Calculated properties

Task: estimate the Boltzmann equation in r2SCAN, with Na's mass set to 7 result for metamunirite (NaO3V) (temperature: 300, mass of: Na, mass: 7.0).
Answer: average lattice thermal conductivity at 300 K (BTE, r2SCAN) with the atomic mass of one element changed 2.37 W m-1 K-1, r2SCAN Boltzmann-transport lattice thermal conductivity κ_l along the best-conducting direction at 300 K after mass substitution on one element 4.28 W m-1 K-1, lattice thermal conductivity along the least conductive direction at 300 K (BTE, r2SCAN, one element's atomic mass modified) 1.11 W m-1 K-1, lattice thermal conductivity anisotropy κ_max/κ_min at 300 K with one element's mass changed (BTE, r2SCAN) 3.84, isotopically pure average lattice thermal conductivity at 300 K (r2SCAN, BTE, one element's mass changed) 2.38 W m-1 K-1 and r²SCAN BTE mode-averaged phonon linewidth normalized by frequency at 300 K with mass substitution on one element 5.56 %

Task: estimate the Boltzmann equation in r2SCAN+rVV10, with Cd's mass set to 24.3 result for CdBe4Te5 (I-4) (temperature: 300, mass of: Cd, mass: 24.3).
Answer: average lattice thermal conductivity at 300 K (BTE, r2SCAN) with the atomic mass of one element changed 22.62 W m-1 K-1, r2SCAN Boltzmann-transport lattice thermal conductivity κ_l along the best-conducting direction at 300 K after mass substitution on one element 22.78 W m-1 K-1, lattice thermal conductivity along the least conductive direction at 300 K (BTE, r2SCAN, one element's atomic mass modified) 22.29 W m-1 K-1, lattice thermal conductivity anisotropy κ_max/κ_min at 300 K with one element's mass changed (BTE, r2SCAN) 1.02, isotopically pure average lattice thermal conductivity at 300 K (r2SCAN, BTE, one element's mass changed) 29.02 W m-1 K-1 and r²SCAN BTE mode-averaged phonon linewidth normalized by frequency at 300 K with mass substitution on one element 0.47 %

Task: estimate the Boltzmann equation in r2SCAN, with Ga's mass set to 52 result for BGa3O6 (Pnma, no. 62) (temperature: 300, mass of: Ga, mass: 52.0).
Answer: average lattice thermal conductivity at 300 K (BTE, r2SCAN) with the atomic mass of one element changed 5.51 W m-1 K-1, r2SCAN Boltzmann-transport lattice thermal conductivity κ_l along the best-conducting direction at 300 K after mass substitution on one element 6.28 W m-1 K-1, lattice thermal conductivity along the least conductive direction at 300 K (BTE, r2SCAN, one element's atomic mass modified) 4.74 W m-1 K-1, lattice thermal conductivity anisotropy κ_max/κ_min at 300 K with one element's mass changed (BTE, r2SCAN) 1.32, isotopically pure average lattice thermal conductivity at 300 K (r2SCAN, BTE, one element's mass changed) 5.59 W m-1 K-1 and r²SCAN BTE mode-averaged phonon linewidth normalized by frequency at 300 K with mass substitution on one element 1.94 %

Q: What does Boltzmann equation in r2SCAN, with Zn's mass set to 260 give for GeS4Zn2 (I-42m, no. 121) (temperature: 300, mass of: Zn, mass: 260.0)?
A: The average lattice thermal conductivity at 300 K (BTE, r2SCAN) with the atomic mass of one element changed is 9.00 W m-1 K-1, the r2SCAN Boltzmann-transport lattice thermal conductivity κ_l along the best-conducting direction at 300 K after mass substitution on one element is 10.88 W m-1 K-1, the lattice thermal conductivity along the least conductive direction at 300 K (BTE, r2SCAN, one element's atomic mass modified) is 8.06 W m-1 K-1, the lattice thermal conductivity anisotropy κ_max/κ_min at 300 K with one element's mass changed (BTE, r2SCAN) is 1.35, the isotopically pure average lattice thermal conductivity at 300 K (r2SCAN, BTE, one element's mass changed) is 9.78 W m-1 K-1 and the r²SCAN BTE mode-averaged phonon linewidth normalized by frequency at 300 K with mass substitution on one element is 1.42 %.

Task: estimate the Boltzmann equation in r2SCAN+rVV10, with P's mass set to 74.9 result for Ca2PBr (R-3m) (temperature: 300, mass of: P, mass: 74.9).
Answer: average lattice thermal conductivity at 300 K (BTE, r2SCAN) with the atomic mass of one element changed 2.77 W m-1 K-1, r2SCAN Boltzmann-transport lattice thermal conductivity κ_l along the best-conducting direction at 300 K after mass substitution on one element 3.19 W m-1 K-1, lattice thermal conductivity along the least conductive direction at 300 K (BTE, r2SCAN, one element's atomic mass modified) 1.92 W m-1 K-1, lattice thermal conductivity anisotropy κ_max/κ_min at 300 K with one element's mass changed (BTE, r2SCAN) 1.66, isotopically pure average lattice thermal conductivity at 300 K (r2SCAN, BTE, one element's mass changed) 2.79 W m-1 K-1 and r²SCAN BTE mode-averaged phonon linewidth normalized by frequency at 300 K with mass substitution on one element 2.28 %

Q: What does Boltzmann equation in r2SCAN, with Cd's mass set to 300 give for BeCd3Te4 (I-42m, no. 121) (temperature: 300, mass of: Cd, mass: 300.0)?
A: The average lattice thermal conductivity at 300 K (BTE, r2SCAN) with the atomic mass of one element changed is 2.72 W m-1 K-1, the r2SCAN Boltzmann-transport lattice thermal conductivity κ_l along the best-conducting direction at 300 K after mass substitution on one element is 2.84 W m-1 K-1, the lattice thermal conductivity along the least conductive direction at 300 K (BTE, r2SCAN, one element's atomic mass modified) is 2.49 W m-1 K-1, the lattice thermal conductivity anisotropy κ_max/κ_min at 300 K with one element's mass changed (BTE, r2SCAN) is 1.14, the isotopically pure average lattice thermal conductivity at 300 K (r2SCAN, BTE, one element's mass changed) is 2.78 W m-1 K-1 and the r²SCAN BTE mode-averaged phonon linewidth normalized by frequency at 300 K with mass substitution on one element is 1.48 %.

Q: What does Boltzmann equation in r2SCAN, with Ga's mass set to 114.8 give for GaS6Sc3 (R3, no. 146) (temperature: 300, mass of: Ga, mass: 114.8)?
A: The average lattice thermal conductivity at 300 K (BTE, r2SCAN) with the atomic mass of one element changed is 1.21 W m-1 K-1, the r2SCAN Boltzmann-transport lattice thermal conductivity κ_l along the best-conducting direction at 300 K after mass substitution on one element is 1.28 W m-1 K-1, the lattice thermal conductivity along the least conductive direction at 300 K (BTE, r2SCAN, one element's atomic mass modified) is 1.17 W m-1 K-1, the lattice thermal conductivity anisotropy κ_max/κ_min at 300 K with one element's mass changed (BTE, r2SCAN) is 1.10, the isotopically pure average lattice thermal conductivity at 300 K (r2SCAN, BTE, one element's mass changed) is 1.21 W m-1 K-1 and the r²SCAN BTE mode-averaged phonon linewidth normalized by frequency at 300 K with mass substitution on one element is 5.14 %.

Task: estimate the Boltzmann equation in r2SCAN+rVV10, with Hg's mass set to 9 result for HgMgTe2 (I-42d, no. 122) (temperature: 300, mass of: Hg, mass: 9.0).
Answer: average lattice thermal conductivity at 300 K (BTE, r2SCAN) with the atomic mass of one element changed 2.56 W m-1 K-1, r2SCAN Boltzmann-transport lattice thermal conductivity κ_l along the best-conducting direction at 300 K after mass substitution on one element 2.63 W m-1 K-1, lattice thermal conductivity along the least conductive direction at 300 K (BTE, r2SCAN, one element's atomic mass modified) 2.41 W m-1 K-1, lattice thermal conductivity anisotropy κ_max/κ_min at 300 K with one element's mass changed (BTE, r2SCAN) 1.09, isotopically pure average lattice thermal conductivity at 300 K (r2SCAN, BTE, one element's mass changed) 2.58 W m-1 K-1 and r²SCAN BTE mode-averaged phonon linewidth normalized by frequency at 300 K with mass substitution on one element 7.17 %

Task: estimate the Boltzmann equation in r2SCAN, with Hg's mass set to 24.3 result for spinel HgIn2S4 (temperature: 300, grain: 20, mass of: Hg, mass: 24.3).
Answer: average lattice thermal conductivity at 300 K (BTE, r2SCAN) with the atomic mass of one element changed 3.32 W m-1 K-1, r2SCAN Boltzmann-transport lattice thermal conductivity κ_l along the best-conducting direction at 300 K after mass substitution on one element 3.32 W m-1 K-1, lattice thermal conductivity along the least conductive direction at 300 K (BTE, r2SCAN, one element's atomic mass modified) 3.32 W m-1 K-1, lattice thermal conductivity anisotropy κ_max/κ_min at 300 K with one element's mass changed (BTE, r2SCAN) 1.00, isotopically pure average lattice thermal conductivity at 300 K (r2SCAN, BTE, one element's mass changed) 3.33 W m-1 K-1 and r²SCAN BTE mode-averaged phonon linewidth normalized by frequency at 300 K with mass substitution on one element 4.20 %

Q: What does Boltzmann equation in r2SCAN+rVV10, with Be's mass set to 65.4 give for Be2MgSe3 (Cc, no. 9) (temperature: 300, mass of: Be, mass: 65.4)?
A: The average lattice thermal conductivity at 300 K (BTE, r2SCAN) with the atomic mass of one element changed is 12.02 W m-1 K-1, the r2SCAN Boltzmann-transport lattice thermal conductivity κ_l along the best-conducting direction at 300 K after mass substitution on one element is 12.40 W m-1 K-1, the lattice thermal conductivity along the least conductive direction at 300 K (BTE, r2SCAN, one element's atomic mass modified) is 11.68 W m-1 K-1, the lattice thermal conductivity anisotropy κ_max/κ_min at 300 K with one element's mass changed (BTE, r2SCAN) is 1.06, the isotopically pure average lattice thermal conductivity at 300 K (r2SCAN, BTE, one element's mass changed) is 12.34 W m-1 K-1 and the r²SCAN BTE mode-averaged phonon linewidth normalized by frequency at 300 K with mass substitution on one element is 0.62 %.

Task: estimate the Boltzmann equation in r2SCAN, with Sr's mass set to 20 result for alpha-O6SrTa2 (temperature: 300, mass of: Sr, mass: 20.0).
Answer: average lattice thermal conductivity at 300 K (BTE, r2SCAN) with the atomic mass of one element changed 6.24 W m-1 K-1, r2SCAN Boltzmann-transport lattice thermal conductivity κ_l along the best-conducting direction at 300 K after mass substitution on one element 10.62 W m-1 K-1, lattice thermal conductivity along the least conductive direction at 300 K (BTE, r2SCAN, one element's atomic mass modified) 3.79 W m-1 K-1, lattice thermal conductivity anisotropy κ_max/κ_min at 300 K with one element's mass changed (BTE, r2SCAN) 2.80, isotopically pure average lattice thermal conductivity at 300 K (r2SCAN, BTE, one element's mass changed) 6.29 W m-1 K-1 and r²SCAN BTE mode-averaged phonon linewidth normalized by frequency at 300 K with mass substitution on one element 2.05 %

Q: What does Boltzmann equation in r2SCAN+rVV10, with Hg's mass set to 112.4 give for HgTe3Zn2 (Cc, no. 9) (temperature: 300, mass of: Hg, mass: 112.4)?
A: The average lattice thermal conductivity at 300 K (BTE, r2SCAN) with the atomic mass of one element changed is 2.49 W m-1 K-1, the r2SCAN Boltzmann-transport lattice thermal conductivity κ_l along the best-conducting direction at 300 K after mass substitution on one element is 2.76 W m-1 K-1, the lattice thermal conductivity along the least conductive direction at 300 K (BTE, r2SCAN, one element's atomic mass modified) is 2.16 W m-1 K-1, the lattice thermal conductivity anisotropy κ_max/κ_min at 300 K with one element's mass changed (BTE, r2SCAN) is 1.28, the isotopically pure average lattice thermal conductivity at 300 K (r2SCAN, BTE, one element's mass changed) is 2.51 W m-1 K-1 and the r²SCAN BTE mode-averaged phonon linewidth normalized by frequency at 300 K with mass substitution on one element is 2.31 %.

Q: What does Boltzmann equation in r2SCAN, with Te's mass set to 16 give for BiGdTe (P4/nmm, no. 129) (temperature: 300, grain: 50, mass of: Te, mass: 16.0) (remark: without scattering by electrons or spins; metallic, and in good metals electrons carry most of the heat; the lattice part leaves out scattering by electrons, so may be too high)?
A: The average lattice thermal conductivity at 300 K (BTE, r2SCAN) with the atomic mass of one element changed is 4.38 W m-1 K-1, the r2SCAN Boltzmann-transport lattice thermal conductivity κ_l along the best-conducting direction at 300 K after mass substitution on one element is 5.85 W m-1 K-1, the lattice thermal conductivity along the least conductive direction at 300 K (BTE, r2SCAN, one element's atomic mass modified) is 1.44 W m-1 K-1, the lattice thermal conductivity anisotropy κ_max/κ_min at 300 K with one element's mass changed (BTE, r2SCAN) is 4.07, the isotopically pure average lattice thermal conductivity at 300 K (r2SCAN, BTE, one element's mass changed) is 4.42 W m-1 K-1 and the κ_L along a at 300 K (BTE, r2SCAN, one element's mass modified) is 5.85 W m-1 K-1.

Q: What does Boltzmann equation in r2SCAN, with Rb's mass set to 204.4 give for O8RbV3 (P21/m, no. 11) (temperature: 300, mass of: Rb, mass: 204.4)?
A: The average lattice thermal conductivity at 300 K (BTE, r2SCAN) with the atomic mass of one element changed is 1.30 W m-1 K-1, the r2SCAN Boltzmann-transport lattice thermal conductivity κ_l along the best-conducting direction at 300 K after mass substitution on one element is 1.73 W m-1 K-1, the lattice thermal conductivity along the least conductive direction at 300 K (BTE, r2SCAN, one element's atomic mass modified) is 0.62 W m-1 K-1, the lattice thermal conductivity anisotropy κ_max/κ_min at 300 K with one element's mass changed (BTE, r2SCAN) is 2.77, the isotopically pure average lattice thermal conductivity at 300 K (r2SCAN, BTE, one element's mass changed) is 1.30 W m-1 K-1 and the r²SCAN BTE mode-averaged phonon linewidth normalized by frequency at 300 K with mass substitution on one element is 2.90 %.

Task: estimate the Boltzmann equation in r2SCAN, with Te's mass set to 27.5 result for Be2MgTe3 (Cc, no. 9) (temperature: 300, mass of: Te, mass: 27.5).
Answer: average lattice thermal conductivity at 300 K (BTE, r2SCAN) with the atomic mass of one element changed 17.36 W m-1 K-1, r2SCAN Boltzmann-transport lattice thermal conductivity κ_l along the best-conducting direction at 300 K after mass substitution on one element 17.95 W m-1 K-1, lattice thermal conductivity along the least conductive direction at 300 K (BTE, r2SCAN, one element's atomic mass modified) 16.74 W m-1 K-1, lattice thermal conductivity anisotropy κ_max/κ_min at 300 K with one element's mass changed (BTE, r2SCAN) 1.07, isotopically pure average lattice thermal conductivity at 300 K (r2SCAN, BTE, one element's mass changed) 18.08 W m-1 K-1 and r²SCAN BTE mode-averaged phonon linewidth normalized by frequency at 300 K with mass substitution on one element 0.64 %

Q: What does Boltzmann equation in r2SCAN+D4, with S's mass set to 79 give for Ge4Se3S (P-1) (temperature: 300, mass of: S, mass: 79.0)?
A: The average lattice thermal conductivity at 300 K (BTE, r2SCAN) with the atomic mass of one element changed is 4.09 W m-1 K-1, the r2SCAN Boltzmann-transport lattice thermal conductivity κ_l along the best-conducting direction at 300 K after mass substitution on one element is 7.60 W m-1 K-1, the lattice thermal conductivity along the least conductive direction at 300 K (BTE, r2SCAN, one element's atomic mass modified) is 1.34 W m-1 K-1, the lattice thermal conductivity anisotropy κ_max/κ_min at 300 K with one element's mass changed (BTE, r2SCAN) is 5.69, the isotopically pure average lattice thermal conductivity at 300 K (r2SCAN, BTE, one element's mass changed) is 4.24 W m-1 K-1 and the r²SCAN BTE mode-averaged phonon linewidth normalized by frequency at 300 K with mass substitution on one element is 0.90 %.

Q: What does Boltzmann equation in r2SCAN, with Se's mass set to 32.1 give for Mg2SSe (P-4m2, no. 115) (temperature: 300, mass of: Se, mass: 32.1)?
A: The average lattice thermal conductivity at 300 K (BTE, r2SCAN) with the atomic mass of one element changed is 31.94 W m-1 K-1, the r2SCAN Boltzmann-transport lattice thermal conductivity κ_l along the best-conducting direction at 300 K after mass substitution on one element is 32.99 W m-1 K-1, the lattice thermal conductivity along the least conductive direction at 300 K (BTE, r2SCAN, one element's atomic mass modified) is 29.84 W m-1 K-1, the lattice thermal conductivity anisotropy κ_max/κ_min at 300 K with one element's mass changed (BTE, r2SCAN) is 1.11, the isotopically pure average lattice thermal conductivity at 300 K (r2SCAN, BTE, one element's mass changed) is 33.89 W m-1 K-1 and the r²SCAN BTE mode-averaged phonon linewidth normalized by frequency at 300 K with mass substitution on one element is 0.69 %.

Q: What does Boltzmann equation in r2SCAN, with Cd's mass set to 65.4 give for As4CdGa4S (R3m, no. 160) (temperature: 300, mass of: Cd, mass: 65.4)?
A: The average lattice thermal conductivity at 300 K (BTE, r2SCAN) with the atomic mass of one element changed is 19.95 W m-1 K-1, the r2SCAN Boltzmann-transport lattice thermal conductivity κ_l along the best-conducting direction at 300 K after mass substitution on one element is 23.19 W m-1 K-1, the lattice thermal conductivity along the least conductive direction at 300 K (BTE, r2SCAN, one element's atomic mass modified) is 13.47 W m-1 K-1, the lattice thermal conductivity anisotropy κ_max/κ_min at 300 K with one element's mass changed (BTE, r2SCAN) is 1.72, the isotopically pure average lattice thermal conductivity at 300 K (r2SCAN, BTE, one element's mass changed) is 20.33 W m-1 K-1 and the r²SCAN BTE mode-averaged phonon linewidth normalized by frequency at 300 K with mass substitution on one element is 0.83 %.

Q: What does Boltzmann equation in r2SCAN+rVV10, with As's mass set to 124.1 give for AgAsIn2Te2 (I-4m2, no. 119) (temperature: 300, mass of: As, mass: 124.1)?
A: The average lattice thermal conductivity at 300 K (BTE, r2SCAN) with the atomic mass of one element changed is 2.06 W m-1 K-1, the r2SCAN Boltzmann-transport lattice thermal conductivity κ_l along the best-conducting direction at 300 K after mass substitution on one element is 2.40 W m-1 K-1, the lattice thermal conductivity along the least conductive direction at 300 K (BTE, r2SCAN, one element's atomic mass modified) is 1.37 W m-1 K-1, the lattice thermal conductivity anisotropy κ_max/κ_min at 300 K with one element's mass changed (BTE, r2SCAN) is 1.76, the isotopically pure average lattice thermal conductivity at 300 K (r2SCAN, BTE, one element's mass changed) is 2.07 W m-1 K-1 and the r²SCAN BTE mode-averaged phonon linewidth normalized by frequency at 300 K with mass substitution on one element is 3.94 %.

Q: What does Boltzmann equation in r2SCAN+rVV10, with Cd's mass set to 159.3 give for AlCdSSb (R3m, no. 160) (temperature: 300, mass of: Cd, mass: 159.3)?
A: The average lattice thermal conductivity at 300 K (BTE, r2SCAN) with the atomic mass of one element changed is 9.07 W m-1 K-1, the r2SCAN Boltzmann-transport lattice thermal conductivity κ_l along the best-conducting direction at 300 K after mass substitution on one element is 9.81 W m-1 K-1, the lattice thermal conductivity along the least conductive direction at 300 K (BTE, r2SCAN, one element's atomic mass modified) is 7.60 W m-1 K-1, the lattice thermal conductivity anisotropy κ_max/κ_min at 300 K with one element's mass changed (BTE, r2SCAN) is 1.29, the isotopically pure average lattice thermal conductivity at 300 K (r2SCAN, BTE, one element's mass changed) is 9.41 W m-1 K-1 and the r²SCAN BTE mode-averaged phonon linewidth normalized by frequency at 300 K with mass substitution on one element is 0.89 %.

Task: estimate the Boltzmann equation in r2SCAN, with N's mass set to 56 result for Hf2InN (P63/mmc, no. 194) (temperature: 300, grain: 20, mass of: N, mass: 56.0) (remark: without scattering by electrons; metallic, and in good metals electrons carry most of the heat; the lattice part leaves out scattering by electrons, so may be too high).
Answer: average lattice thermal conductivity at 300 K (BTE, r2SCAN) with the atomic mass of one element changed 13.70 W m-1 K-1, r2SCAN Boltzmann-transport lattice thermal conductivity κ_l along the best-conducting direction at 300 K after mass substitution on one element 16.21 W m-1 K-1, lattice thermal conductivity along the least conductive direction at 300 K (BTE, r2SCAN, one element's atomic mass modified) 8.68 W m-1 K-1, lattice thermal conductivity anisotropy κ_max/κ_min at 300 K with one element's mass changed (BTE, r2SCAN) 1.87, isotopically pure average lattice thermal conductivity at 300 K (r2SCAN, BTE, one element's mass changed) 13.90 W m-1 K-1 and κ_L along a at 300 K (BTE, r2SCAN, one element's mass modified) 16.21 W m-1 K-1

Task: estimate the Boltzmann equation in r2SCAN+rVV10, with Ba's mass set to 300 result for As4BaMg5 (P-3m1, no. 164) (temperature: 300, mass of: Ba, mass: 300.0).
Answer: average lattice thermal conductivity at 300 K (BTE, r2SCAN) with the atomic mass of one element changed 1.40 W m-1 K-1, r2SCAN Boltzmann-transport lattice thermal conductivity κ_l along the best-conducting direction at 300 K after mass substitution on one element 1.63 W m-1 K-1, lattice thermal conductivity along the least conductive direction at 300 K (BTE, r2SCAN, one element's atomic mass modified) 0.93 W m-1 K-1, lattice thermal conductivity anisotropy κ_max/κ_min at 300 K with one element's mass changed (BTE, r2SCAN) 1.75, isotopically pure average lattice thermal conductivity at 300 K (r2SCAN, BTE, one element's mass changed) 1.42 W m-1 K-1 and r²SCAN BTE mode-averaged phonon linewidth normalized by frequency at 300 K with mass substitution on one element 3.39 %

Q: What does Boltzmann equation in r2SCAN+rVV10, with Be's mass set to 24.3 give for chalcopyrite As2BeSn (I-42d, no. 122) (temperature: 300, mass of: Be, mass: 24.3)?
A: The average lattice thermal conductivity at 300 K (BTE, r2SCAN) with the atomic mass of one element changed is 23.42 W m-1 K-1, the r2SCAN Boltzmann-transport lattice thermal conductivity κ_l along the best-conducting direction at 300 K after mass substitution on one element is 24.46 W m-1 K-1, the lattice thermal conductivity along the least conductive direction at 300 K (BTE, r2SCAN, one element's atomic mass modified) is 21.33 W m-1 K-1, the lattice thermal conductivity anisotropy κ_max/κ_min at 300 K with one element's mass changed (BTE, r2SCAN) is 1.15, the isotopically pure average lattice thermal conductivity at 300 K (r2SCAN, BTE, one element's mass changed) is 24.67 W m-1 K-1 and the r²SCAN BTE mode-averaged phonon linewidth normalized by frequency at 300 K with mass substitution on one element is 0.37 %.

Task: estimate the Boltzmann equation in r2SCAN, with Sn's mass set to 195.1 result for PtSnO4 (I41md) (temperature: 300, mass of: Sn, mass: 195.1).
Answer: average lattice thermal conductivity at 300 K (BTE, r2SCAN) with the atomic mass of one element changed 17.99 W m-1 K-1, r2SCAN Boltzmann-transport lattice thermal conductivity κ_l along the best-conducting direction at 300 K after mass substitution on one element 22.41 W m-1 K-1, lattice thermal conductivity along the least conductive direction at 300 K (BTE, r2SCAN, one element's atomic mass modified) 15.78 W m-1 K-1, lattice thermal conductivity anisotropy κ_max/κ_min at 300 K with one element's mass changed (BTE, r2SCAN) 1.42, isotopically pure average lattice thermal conductivity at 300 K (r2SCAN, BTE, one element's mass changed) 18.48 W m-1 K-1 and r²SCAN BTE mode-averaged phonon linewidth normalized by frequency at 300 K with mass substitution on one element 0.87 %